Q: What does r²SCAN+rVV10 give for the reaction SiH3* → SiH2* + H* (further dissociation; following SiH4 → SiH3* + H*; the grafted Si is bonded to three Cu of the surface) on bare Cu(111) surface (surface supercell of 0.88 nm²)?
A: The Bader charge on the reacting Cu atom in the transition state is -0.05 e, the Bader charge on the reacting Si atom in the transition state is 1.48 e and the Bader charge on the reacting H atom in the transition state is -0.28 e.